Computed values

Formula & Space group & Functional & Share of the conduction edge's spins on one axis in r2SCAN [%] & Spin splitting at the conduction edge in r2SCAN [meV] & Spin splitting at the valence edge in r2SCAN [meV] & Split-off energy of the valence edge in r2SCAN [eV] & Rashba coefficient of the conduction edge in r2SCAN [eV Å] \\
\hline
wurtzite InP & P6₃mc, #186 & r2SCAN with spin-orbit coupling & 50 & 0.000 & 0.000 & 0.093 & 0.07 \\